DFT results

compound, space group, system, method, remark, result
CrSi, #194, "(11-20) face, 4.2 Å film", DFT-PBE, -, ⟨dNN⟩ 2.336 angstrom; slab thickness between the outermost nuclei 2.421 angstrom; smallest interatomic separation 2.336 angstrom
Hf2Ti7, Amm2, "(010) surface, 20.4 Å film", DFT (LDA), -, ⟨dNN⟩ 2.652 angstrom; slab thickness between the outermost nuclei 18.12 angstrom; smallest interatomic separation 2.518 angstrom
orthorhombic BaCl2, Pnma, "(010) surface, 7.0 Å film", DFT-PBEsol, -, ⟨dNN⟩ 2.990 angstrom; slab thickness between the outermost nuclei 6.313 angstrom; smallest interatomic separation 2.943 angstrom
MoZrSi, #69, "(110) face, 8.8 Å film", DFT-PBE, -, ⟨dNN⟩ 2.604 angstrom; slab thickness between the outermost nuclei 7.700 angstrom; smallest interatomic separation 2.538 angstrom
wurtzite InSb, -, "(11-20) face, 6.9 Å film", DFT-r2SCAN, -, ⟨dNN⟩ 2.825 angstrom; slab thickness between the outermost nuclei 5.134 angstrom; smallest interatomic separation 2.806 angstrom
corundum-type In2O3, R-3c, "(10-11) surface, 4.6 Å film", DFT-PBE, -, ⟨dNN⟩ 2.093 angstrom; slab thickness between the outermost nuclei 2.838 angstrom; smallest interatomic separation 2.041 angstrom
Lu2O3, #164, "(0001) face, 5.6 Å film", DFT-PBEsol, -, ⟨dNN⟩ 2.204 angstrom; slab thickness between the outermost nuclei 4.103 angstrom; smallest interatomic separation 2.135 angstrom
ZnNiSb, #216, "(110) face, 10.3 Å film", DFT-PBEsol, -, ⟨dNN⟩ 2.487 angstrom; slab thickness between the outermost nuclei 8.498 angstrom; smallest interatomic separation 2.409 angstrom
Ag2Se, P212121, "(100) surface, 9.0 Å film", DFT-PBEsol, -, ⟨dNN⟩ 2.523 angstrom; slab thickness between the outermost nuclei 8.498 angstrom; smallest interatomic separation 2.479 angstrom
WTa2S6, #8, "atomically thin sheet, 2 layers", PBE+D3(BJ), -, ⟨dNN⟩ 2.429 angstrom; thickness t measured between outermost atomic centres 9.083 angstrom; average interlayer spacing 5.953 angstrom
MnSe, -, "film with its surfaces parallel to the (001) planes, about 10 Å thick, with Zn for the outermost Mn", DFT (LDA), -, ⟨dNN⟩ 2.546 angstrom; thickness t measured between outermost atomic centres 7.898 angstrom; distance from a substituent to the closest unsubstituted atom of the slab 2.556 angstrom
TiSi2, #71, "(010) face, 5.1 Å film", DFT-PBE, -, ⟨dNN⟩ 2.600 angstrom; slab thickness between the outermost nuclei 3.339 angstrom; smallest interatomic separation 2.571 angstrom
GeSiO4, P21, "(001) surface, 14.1 Å film", DFT-PBEsol, -, ⟨dNN⟩ 1.647 angstrom; slab thickness between the outermost nuclei 13.68 angstrom; smallest interatomic separation 1.619 angstrom
Au, Fm-3m, "(111) surface, 7.1 Å film", DFT-PBEsol, -, ⟨dNN⟩ 2.882 angstrom; slab thickness between the outermost nuclei 4.746 angstrom; smallest interatomic separation 2.882 angstrom
PdSn, Pnma, "(100) surface, 12.2 Å film", DFT-r2SCAN, -, ⟨dNN⟩ 2.676 angstrom; slab thickness between the outermost nuclei 11.47 angstrom; smallest interatomic separation 2.628 angstrom
NiFe3B2, #42, "(110) face, 3.6 Å film", DFT-PBEsol, -, ⟨dNN⟩ 1.972 angstrom; slab thickness between the outermost nuclei 2.464 angstrom; smallest interatomic separation 1.828 angstrom
BiSb, #160, "(11-20) face, 6.7 Å film", DFT-PBE, -, ⟨dNN⟩ 2.879 angstrom; slab thickness between the outermost nuclei 4.225 angstrom; smallest interatomic separation 2.776 angstrom
ordered ZnS0.5Se0.5, #186, "(10-10) face, 16.8 Å film", DFT-PBEsol, -, ⟨dNN⟩ 2.318 angstrom; slab thickness between the outermost nuclei 16.43 angstrom; smallest interatomic separation 2.238 angstrom
ZrTi4N5, I4/mmm, "(110) surface, 6.4 Å film", DFT (LDA), -, ⟨dNN⟩ 2.037 angstrom; slab thickness between the outermost nuclei 4.594 angstrom; smallest interatomic separation 1.952 angstrom
Zr2Si, #140, "(101) face, 6.2 Å film", DFT-PBEsol, -, ⟨dNN⟩ 2.703 angstrom; slab thickness between the outermost nuclei 4.588 angstrom; smallest interatomic separation 2.633 angstrom
4H-ZnS, P63mc, "(11-20) surface, 5.8 Å film", DFT-PBE, -, ⟨dNN⟩ 2.294 angstrom; slab thickness between the outermost nuclei 4.111 angstrom; smallest interatomic separation 2.264 angstrom
zincblende AlP, -, "(110) face, 5.8 Å film", DFT-PBE, -, ⟨dNN⟩ 2.356 angstrom; slab thickness between the outermost nuclei 4.263 angstrom; smallest interatomic separation 2.337 angstrom
LiC, Immm, "(010) surface, 7.2 Å film", DFT-PBEsol, -, ⟨dNN⟩ 1.731 angstrom; slab thickness between the outermost nuclei 5.928 angstrom; smallest interatomic separation 1.259 angstrom
Ni3Ru, #59, "(100) face, 4.1 Å film", DFT-PBEsol, -, ⟨dNN⟩ 2.413 angstrom; slab thickness between the outermost nuclei 2.095 angstrom; smallest interatomic separation 2.393 angstrom
ilmenite-type TiNiO3, -, "(0001) face, 18.1 Å film", DFT-PBEsol, -, ⟨dNN⟩ 1.890 angstrom; slab thickness between the outermost nuclei 15.96 angstrom; smallest interatomic separation 1.792 angstrom
Al2GaN2As, #119, "(100) face, 8.4 Å film", DFT (LDA), -, ⟨dNN⟩ 1.968 angstrom; slab thickness between the outermost nuclei 7.906 angstrom; smallest interatomic separation 1.822 angstrom
TiO2, #62, "(001) face, 4.5 Å film", DFT-PBEsol, -, ⟨dNN⟩ 1.848 angstrom; slab thickness between the outermost nuclei 3.209 angstrom; smallest interatomic separation 1.799 angstrom
ferroelectric orthorhombic ZrO2, -, "(100) face, 5.3 Å film", DFT-PBEsol, "doubtful: the cells may differ in a second way, such as a distortion that only some of them made, so their differences needn't come from the stated change", ⟨dNN⟩ 2.006 angstrom; smallest interatomic separation 2.002 angstrom
GaAl5N6, -, "film with its surfaces parallel to the (10-10) planes, about 9 Å thick ({11-20} on the underlying hexagonal axes), with In for the outermost Al", DFT-PBEsol, -, ⟨dNN⟩ 1.931 angstrom; thickness t measured between outermost atomic centres 8.369 angstrom; distance from a substituent to the closest unsubstituted atom of the slab 2.118 angstrom
YB12, #225, "(001) face, 7.5 Å film", DFT-PBE, -, ⟨dNN⟩ 1.754 angstrom; slab thickness between the outermost nuclei 6.014 angstrom; smallest interatomic separation 1.654 angstrom
NiCoBaAs2, #119, "(100) face, 4.0 Å film", DFT-PBEsol, -, ⟨dNN⟩ 2.420 angstrom; slab thickness between the outermost nuclei 2.985 angstrom; smallest interatomic separation 2.225 angstrom
VS2, #164, "atomically thin sheet, 3 layers", PBE+D3(BJ), -, ⟨dNN⟩ 2.331 angstrom; thickness t measured between outermost atomic centres 14.20 angstrom; average interlayer spacing 5.618 angstrom